Au(C₂H₆NO)(H₂O)₂²⁺ (aq), square planar, singlet, ligand bound by 1 alcohol O and 1 amine N; ligand, in any protonation state: ethanolamine; B3LYP-D4/C-PCM with no outer waters; bond length between gold and the ligand's alcohol O 1.953 Å; gold–amine nitrogen bond length 2.022 Å; shortest Au–O(water) distance 2.069 Å; longest Au–water bond distance 2.084 Å